Compound  Symmetry  System  Functional  Remark  Result  lab value
FeMnNi4Pt2  Pmm2  +1.6% biaxial strain in the (001) plane  CHGNet 0.3.0 (machine-learned potential)  -  average volume per atom 12 A^3/atom  -
BaLa4Y4  I4/mmm  -  PET-OMat-S (machine-learned potential)  -  bulk modulus B_0 25 GPa  -
CoCu4Nb  F-43m  -  PBEsol  -  ρ 9.273 g/cc; average distance from each atom to its closest neighbor 2.470 angstrom; unit cell dimension a 6.625 angstrom; ⟨d⟩ from the Nb site to its 16 NNs 2.778 angstrom  -
Cd5S2Se3  I4/mmm  -1.2% uniaxial strain along [001]  HSE06  -  calculated energy gap 0.5 eV  -
MoTiSSe3  Pm  on the lattice of HfTiSSe3  r2SCAN+rVV10  -  average distance from each atom to its closest neighbor 2.515 angstrom; ⟨d⟩ from the Mo site to its 6 NNs 2.575 angstrom  -
AgMnSe4SnZn  C2  spins parallel  r²SCAN  -  density of states within about 0.4 eV of the Fermi energy 0.179 states/eV per atom; spin polarisation near the Fermi level -38.83 %; highest spin moment of any atom 4.199 μB  -
Au2AlGaO4  R-3m  -  PBEsol  -  calculated E_g (direct) 1.675 eV  -
chalcopyrite AgAlSe2  I-42d  -1.6% uniaxial strain along [110]  r2SCAN0  -  photon energy at which the absorption coefficient reaches 10 μm⁻¹ 4.524 eV; R(589 nm) 16.43 %; RI at 589 nm 2.363; k at 589 nm 0.000; RI at 193 nm 2.682; k at 193 nm 1.366  unstrained AgAlSe2 (chalcopyrite, I-42d): refractive index = 2.47
HfPtS6V  Cm  -  LDA  -  magnetization M 0.1 μB/atom  -
PbGeS3  P-31m  -  r2SCAN+rVV10  -  average volume per atom 24 A^3/atom  -
Co3Ni3Ru2  Pmmm  -  PBEsol  -  magnetization M 0.3 μB/atom  -
AlGaO3  C2/c  +1.6% biaxial strain in the (001) plane  r²SCAN  -  average volume per atom 10 A^3/atom  -
B4Cr2InNb  Pmmm  -  HSE06  -  E_f -0.1 eV atom⁻¹  -
AlAs4In5P2  P4mm  -  PBEsol  -  unit cell dimension a 3.913 angstrom; unit cell dimension c 16.65 angstrom; ρ 6.273 g/cc; average distance from each atom to its closest neighbor 2.688 angstrom; minimum first-shell coordination distance d_min of Al 2.545 angstrom; maximum first-shell Al–neighbour separation r_max 2.767 angstrom  -
C4Hf5O  R-3m  -  LDA  -  density of states within about 0.2 eV of the Fermi energy 0.283 states/eV per atom  -
C3F6  P-1  at 1 GPa  LDA  -  average volume per atom 11 A^3/atom  -
As3Ga2In4N3  P-4m2  -  WC  -  density of states within about 0.4 eV of the Fermi energy 0.176 states/eV per atom  -
ordered Cd0.5Hg0.5S0.5Se0.5  P3m1  -  HSE06  -  average volume per atom 28 A^3/atom  -
Bi2HgSn  P4_2/mmc  -  HISS  -  density of states within about 0.4 eV of the Fermi energy 0.466 states/eV per atom  -
AgF6Na2Tl  R3  -  vdW-DF3-opt1  -  conduction-band effective mass 0.57 mₑ  -
ordered SnS0.25Se1.5Te0.25  P3m1  +4.5% uniaxial strain along [11-20]  HSE06+D3(BJ)  -  density of states within about 0.4 eV of the Fermi energy 0.087 states/eV per atom  -
BrCl2Rb3  P-3m1  -  PBEsol  -  C33 21.93 GPa; C44 12.33 GPa; ν_VRH 0.285; longitudinal sound speed in the polycrystalline material 2.920 km s⁻¹; transverse sound velocity v_t of the polycrystalline aggregate 1.602 km s⁻¹; Debye temperature from elastic constants 160.1 K  -
Cl6CsInPb  P312  -  DSH  -  calculated E_g (direct) 6.617 eV  -
AuInNi8Sn2  P3m1  -  LDA  doubtful: it includes the strain energy of another functional's geometry  E_f -0.1 eV atom⁻¹  -
WAu2  P6/mmm  -  PBEsol  -  density of states within about 0.2 eV of the Fermi energy 0.971 states/eV per atom; mean Fermi velocity ⟨v_F⟩ 2.824 10⁵ m/s; shear modulus (VRH average) 66.84 GPa; Young's modulus (Voigt–Reuss–Hill average) 183.3 GPa; C11 344.8 GPa; C12 215.0 GPa  -
Co4Ga3Mo  P4/mmm  -  PBEsol  -  ρ 9.599 g/cc; average distance from each atom to its closest neighbor 2.467 angstrom; unit cell dimension a 2.740 angstrom; unit cell dimension c 12.46 angstrom; ⟨d⟩ from the Mo site to its 8 NNs 2.596 angstrom  -
N2STe2Y4  C2/m  -  SG4  -  hole effective mass (harmonic mean over directions) 0.339 mₑ  -
Mn3Si  P6_3/mmc  spins 120° order  r²SCAN  -  magnetization M 0.0 μB/atom  -
ordered ReS0.5Se0.5Te  P3m1  -  rVV10  -  bulk modulus B_0 38 GPa  -
Cu4GeMg2Zr  P4/mmm  -  PBEsol  -  C33 147.7 GPa; C44 65.18 GPa; ν_VRH 0.286; longitudinal sound speed in the polycrystalline material 5.066 km s⁻¹; transverse sound velocity v_t of the polycrystalline aggregate 2.775 km s⁻¹; Debye temperature from elastic constants 373.0 K  -
MoNbSe6W  Cm  at 3 GPa  GFN1-xTB (tight binding)  -  density of states within about 0.2 eV of the Fermi energy 0.670 states/eV per atom  -
AgAlCuPt  Pmmm  -0.8% biaxial strain in the (001) plane  PBEsol  -  average volume per atom 14 A^3/atom  -